{"formula": "thermal ALD of Ir on Ir(111) using Ir(Me-amd)(CO)2 and HCHO", "case": "doses: 10 Pa for 2 s then 100 Pa for 10 s, with 5 s purges, Me-amd: N,N'-dimethylacetamidinate", "xc": "a mean-field microkinetic model on RPBE//rev-vdW-DF2 (worse than guessing on published processes)", "remark": "this model missed its lab check; the model has no sink for the precursor's carbon, so any that stays limits growth; self-limited growth, with solid C favoured; growth that counts as self-limited may still rise with the dose", "net Ir GPC at 400 °C [atoms/nm²]": 0.21}